Simulation summary

gas-phase protonolysis TS for TaF5 + (CH3)2NNH2 → Ta(CH3N(CH3)NH)F4 + HF, on the singlet potential energy surface; ωB97X-D3(BJ); incipient H–F bond distance 1.11 Å; MBO(H···F) for the bond being formed 0.55